First-principles data

DFT-LDA run on NaMoO2 in R-3m finished: theoretical band gap = 0.00 eV